Calculated properties

Task: estimate the r²SCAN+rVV10 result for N2 on the (111) face of fluorinated bixbyite Y2O3 with 3.1 bridging F/nm² (molecularly adsorbed at 0.52 per nm²).
Answer: shortest bond from adsorbate N to surface Y 2.73 Å and largest change in N-N bond length on adsorption 0.000 Å